Q: What does RPBE//rev-vdW-DF2 give for the (211) surface of molybdenum disilicide (MoSi<sub>2</sub>) (I4/mmm) (outer planes as cut: Si/Si/Mo/Si at depths of 0.0/0.5/0.9/1.4 Å, axes: 3.2 × 3.2 × 7.9 Å) (remark: not checked against measurements)?
A: The specific surface energy (at mid-range chemical potentials) is 2.26 J/m2.